{"compound": "AlN (wurtzite), Ga content 4.17% and Y content 4.17% of cation sites", "system": "stress-free, one quasi-random Al44Ga2Y2N48 cell", "method": "r2SCAN+rVV10", "effective coordination of Al atoms": 4.0, "mean Al bond length [angstrom]": 1.894, "effective coordination of Ga atoms": 4.0, "mean Ga bond length [angstrom]": 1.950, "effective coordination of Y atoms": 4.0, "mean Y bond length [angstrom]": 2.176}